Computed values

third intermediate in the aqueous cleavage of the Si-N bond of SiF3-NHSiH3 (a cluster model of silicon nitride) by water (helped by ethylenediamine), 3 further explicit waters, etchant at 1 mol/L, associative path; at this point: adduct
functional: ωB97M-V/SMD//B3LYP-D4
Si–N(leaving group) Wiberg bond index: 0.44
IAO partial charge of the central Si: 1.99 e
intrinsic atomic orbital (IAO) charge of the departing nitrogen: -0.95 e
WBI(Si–O, new bond): 0.77

fifth transition state in the aqueous cleavage of the Si-N bond of Si(NH2)3-NH2 (a cluster model of silicon nitride) by HF with acetic acid, 3 further explicit waters, etchant at 1 mol/L, its parts already together, associative path; at this point: H transfer
functional: ωB97M-V/SMD//B3LYP-D4
Si–N(leaving group) Wiberg bond index: 0.45
IAO partial charge of the central Si: 1.77 e
intrinsic atomic orbital (IAO) charge of the departing nitrogen: -0.75 e

fourth intermediate in the aqueous cleavage of the Si-N bond of Si(NH2)3-N(SiH3)2 (a cluster model of silicon nitride) by water (helped by NH4⁺), 3 further explicit waters, etchant at 1 mol/L, associative path; at this point: adduct
functional: ωB97M-V/SMD//B3LYP-D4
Si–N(leaving group) Wiberg bond index: 0.61
IAO partial charge of the central Si: 1.72 e
intrinsic atomic orbital (IAO) charge of the departing nitrogen: -1.32 e

third intermediate in the aqueous cleavage of the Si-N bond of SiF3-N(SiH3)2 (a cluster model of silicon nitride) by HF with H3PO4, 3 further explicit waters, etchant at 1 mol/L, its parts already together, associative path; at this point: adduct
functional: ωB97M-V/SMD//B3LYP-D4
Si–N(leaving group) Wiberg bond index: 0.43
IAO partial charge of the central Si: 1.96 e
intrinsic atomic orbital (IAO) charge of the departing nitrogen: -1.09 e
WBI(Si–O, new bond): 0.45

second intermediate species in Si–N bond rupture through attack of NH2O⁻ on Si(NHSiH3)2(OH)-NHSiH3 (a molecular model of silicon nitride) in aqueous medium, 3 further explicit waters, etchant at 1 mol/L, associative path; at this point: adduct
functional: ωB97M-V/SMD//B3LYP-D4
Si–N(leaving group) Wiberg bond index: 0.43
IAO partial charge of the central Si: 1.73 e
intrinsic atomic orbital (IAO) charge of the departing nitrogen: -0.95 e

second intermediate in the aqueous cleavage of the Si-N bond of SiH2(NH2)-NHSiH3 (a cluster model of hydrogen-rich nitride or polysilazane) by HF, 3 further explicit waters, etchant at 1 mol/L, associative path; at this point: adduct
functional: ωB97M-V/SMD//B3LYP-D4
Si–N(leaving group) Wiberg bond index: 0.39
IAO partial charge of the central Si: 1.33 e
intrinsic atomic orbital (IAO) charge of the departing nitrogen: -0.93 e

first intermediate in the aqueous cleavage of the Si-N bond of SiH(NH2)2-NHSiH3 (a cluster model of hydrogen-rich nitride or polysilazane) by HF2⁻, 3 further explicit waters, etchant at 1 mol/L, associative path; at this point: adduct
functional: ωB97M-V/SMD//B3LYP-D4
Si–N(leaving group) Wiberg bond index: 0.76
IAO partial charge of the central Si: 1.55 e
intrinsic atomic orbital (IAO) charge of the departing nitrogen: -1.19 e
WBI(Si–F, new bond): 0.46

the second transition state in the aqueous cleavage of the Si-N bond of Si(NHSiH3)2(NH2)-NHSiH3 (a cluster model of silicon nitride) by water (helped by H3PO4), 3 further explicit waters, etchant at 1 mol/L, associative path; at this point: 2 H transfers
functional: ωB97M-V/SMD//B3LYP-D4
Si–N(leaving group) Wiberg bond index: 0.61
IAO partial charge of the central Si: 1.71 e
intrinsic atomic orbital (IAO) charge of the departing nitrogen: -1.05 e